First-principles data

r2SCAN run on Ag4GaZn3 (P4/mmm) finished: energy of formation = 0.0 eV per atom
r2SCAN+U run on AlO5Sr2V (Ima2) finished: net moment = 0.0 μB per atom
HSE06 run on Ce3Th3O11 (Pm) finished: computed least direct gap = 0.30 eV
r2SCAN run on Sc2ZrTiN4 (P2/m) finished: volume = 11 Å³ per atom
r2SCAN run on AsBi2Sc6 (P-62m) finished: states at Fermi level with spin-orbit coupling = 0.56 per eV per atom
r2SCAN shifted to the HSE06 gap run on Li4N3P (Cc) finished: refractive index at 589 nm (at 6° from c) = 1.90, refractive index at 589 nm (along b) = 2.02, refractive index at 589 nm (nearly perpendicular to the bc plane) = 2.06
r2SCAN run on AsPt5Si (P4/mmm) finished: resistivity times mean free path along worst axis = 17.2 ×10⁻¹⁶ Ω m²
r2SCAN run on BaAgIn5 (P4/mmm) finished: reflectance (450 nm) = 71 %, reflectance (550 nm) = 73 %, reflectance (633 nm) = 77 %, reflectance (650 nm) = 77 %